Calculated properties

Crystal, Symmetry, Functional, r2SCAN band gap without spin-orbit coupling [eV], lab value
CsRb2AlSb2, Ibam, r2SCAN, 0.90, -
Sc3Na3GeO8, R-3m, r2SCAN, 3.50, -
Sc2Se3 (scandium(III) selenide), Fddd, r2SCAN, 0.98, band gap = 2.13 eV
AgAlS2O8, C2/m, r2SCAN, 4.11, -
KNbO7Se2, Cmc21, r2SCAN, 3.46, -
PbSrGeS4, P21/m, r2SCAN, 2.10, -
LiHI, C2/m, r2SCAN, 5.27, -
C28H28N4O2S2, P-1, r2SCAN, 2.37, -
K3AgS2O8, P-3m1, r2SCAN, 4.22, -
ScCuRaS3, Cmcm, r2SCAN, 1.10, -
GaHg2CuTe4, I-4, r2SCAN, 0.10, -
C10H16N2O9S3, P-1, r2SCAN, 4.09, -